Calculated properties

| Crystal | Space group | Case | Theory | Remark | Result |
|---|---|---|---|---|---|
| BiKSeTe (112̄0) surface | R3m | thickness t = 8.7 Å | HISS+SOC | - | ionization energy 4.95 eV |
| Al₄RhY₂Ge₂ (100) surface | I4/mmm | thickness t = 4.2 Å | DFT (PBEsol) | - | surface energy 1.49 J m⁻² |
| HfNbCSn | P6₃mc | - | MACE-MPA-0 (machine-learned potential) | - | E_form -0.65 eV atom⁻¹ |
| LaPt4Ni | P6/mmm | - | r2SCAN meta-GGA | - | a-axis lattice constant 5.386 Å; lattice parameter c 8.468 Å; density ρ 15.27 g cm⁻³; mean nearest-neighbor separation 2.659 Å; Ni–neighbour distance averaged over the 6 closest atoms 2.529 Å |
| Ga₂Cu₅Au | I4/mmm | Ni_Cu center (next to 8 Cu and 4 Ga), 1 in every 20 substituted | HSE12 | - | electronic DOS in a window of about ±0.4 eV centered on the Fermi energy 0.215 states/eV per atom |
| Cu₂Ti | Cmcm | - | SCAN+rVV10 | - | electronic DOS in a window of about ±0.4 eV centered on the Fermi energy 0.523 states/eV per atom |
| Cu₂MgSr | P6₃/mmc | Cu_Mg⁰ center, pure-element reservoirs, 32-atom supercell | DFT-LDA | doubtful: it includes the strain energy of another functional's geometry | formation energy E_f 0.47 eV |
| Ir₅TiSc₄ (101) surface | P4/mmm | thickness t = 12.2 Å | DFT-LDA | doubtful: it includes the strain energy of another functional's geometry | surface energy 2.66 J m⁻² |
| Co₃VSi₅ | I4̄m2 | - | v2-sregTM | - | electronic DOS in a window of about ±0.4 eV centered on the Fermi energy 0.368 states/eV per atom |
| Cs₂IBr₃F₂ | I4mm | - | DFT (PBEsol) | - | mean electronic dielectric constant ε∞ 3.324; static refractive index n(0) averaged over directions 1.823 |
| W₄Mo₃TaB₄ | Amm2 | - | HSE06 hybrid DFT | doubtful: it includes the strain energy of another functional's geometry | ΔE_mix vs. P4/mbm TaWB and P4/mbm MoWB -2.450 meV/atom |
| CuAgTeO | P4/nmm | - | MACE-MPA-0 (machine-learned potential) | - | arithmetic mean of the Voigt and Reuss shear moduli 16.18 GPa; E_Hill 43.47 GPa; elastic constant C11 105.9 GPa; elastic constant C12 75.28 GPa; elastic constant C13 26.85 GPa; elastic constant C33 37.44 GPa |
| In3PAs2 | Imm2 | (100) surface, 8.5 Å film | HSE06 hybrid DFT | - | conduction band minimum below the vacuum level 3.73 eV |
| Sr5Al6 | P-6m2 | Hf substituting for Sr (14-fold site), 1 in 20 | r2SCAN+SOC | - | energy of substitution 0.79 eV |
| PtRh₂Ru (100) surface | I4/mmm | thickness t = 3.8 Å | DFT-LDA | doubtful: it includes the strain energy of another functional's geometry | surface energy 3.19 J m⁻² |
| Bi₂PtSc₆ | P31m | - | OFR2 | - | electronic DOS in a window of about ±0.4 eV centered on the Fermi energy 1.156 states/eV per atom |
| IrFe₅ (100) surface | Cmmm | thickness t = 4.0 Å | DFT (PBEsol) | - | theoretical electronic band gap 0.00 eV |
| ScBi2SbTe6 | Pm | sheet, 1 layer | rVV10 | - | hole effective mass mh* harmonically averaged over directions 0.652 m₀ |
| CsO₄Br | I4₁/amd | V_Br⁰ center, pure-element reservoirs, 24-atom supercell | r2SCAN meta-GGA | - | formation energy E_f 0.42 eV |
| Cd₂Mg₂S₃Se | Pmmm | - | DFT-LDA | - | theoretical electronic band gap 0.00 eV |
| Fe₃C | P6₃22 | Bᵢ⁰ center, 24 atoms per supercell | PBEsol+DMFT | - | max. long-lived d moment (PM state) 1.501 μ_B; maximum instantaneous local moment of a d shell 2.231 μ_B |
| Al₄Co₂Mn | R3̄m | Hf_Mn center, 1 in every 6 substituted | DFT (PBEsol) | - | energy of substitution 0.45 eV |
| Al₄Mn₃ | I4/mmm | V_Mn⁰ center (8-fold site), 35 atoms per supercell | DFT (PBEsol) | - | electronic DOS in a window of about ±0.4 eV centered on the Fermi energy 0.636 states/eV per atom; spin polarization around the Fermi energy -23.80 %; total spin moment ms of the cell 2.794 μ_B; highest spin magnetic moment among all atomic sites 1.252 μ_B |
| YNa₂KCl₆ | R3 | V_Na⁰ center (site 1 of 2), pure-element reservoirs, 30-atom supercell | AM05 | doubtful: it includes the strain energy of another functional's geometry | formation energy E_f 5.01 eV |